Computed values

| formula | space group | system | experiment | functional | remark | calculated band gap [eV] |
|---|---|---|---|---|---|---|
| B19 VPt | Pmma, no. 51 | - | - | MGGAC | - | 0.00 |
| cubic Ra₂YSbO₆ | Fm3̄m, no. 225 | - | - | DSH | - | 6.86 |
| rhombohedral Fe₂O₃ (diiron trioxide) | R3̄c, no. 167 | - | band gap = 2.3 eV | r2SCAN | - | 0.00 |
| LaZn3Ga | I4mm | - | - | r²SCAN+rVV10 | - | 0.00 |
| Ta₂GaC MAX phase | - | (0001) plane strained biaxially by +2.4%, remaining dimensions unchanged | - | HISS+SOC | - | 0.00 |
| tetragonal MgFePt₂ | P4/mmm, no. 123 | +1% equibiaxial strain in (001) | - | HSE06 | - | 0.00 |
| trigonal Ge₂Sn₄Se₅Te | P3m1, no. 156 | (112̄0) plane strained biaxially by -1.5%, remaining dimensions unchanged | - | HSE06 | - | 0.34 |
| orthorhombic ZnGeO₃ (zinc metagermanate) | Amm2, no. 38 | - | - | HSE06 | - | 3.38 |
| orthorhombic IrN₂ (iridium dinitride) | Pnnm, no. 58 | - | - | LDA | - | 0.00 |
| LaAuS2 | P21/m | +3.6% uniaxial strain along [100] | - | PBEsol | - | 1.34 |
| trigonal CdZn₇O₈ | P3m1, no. 156 | - | - | r²SCAN0 | - | 2.61 |
| rhombohedral BaReF₆ | R3̄, no. 148 | - | - | HSE06 | - | 4.09 |
| GeTe2 | P-3m1 | - | GeTe2 (phase not stated): optical gap = 0.82 eV (film, annealed at 100 °C, partly crystallised, Tauc plot) | HISS | - | 0.00 |
| In5P4Sb | Cm | - | - | evGW0@r²SCAN | - | 0.83 |
| orthorhombic LiBaSrCuO₄ | Pmmm, no. 47 | - | - | LDA (VWN) | - | 0.34 |
| hexagonal Cd₂MnS₃ | P6₃mc, no. 186 | - | - | r²SCANh | not the ground state | 1.86 |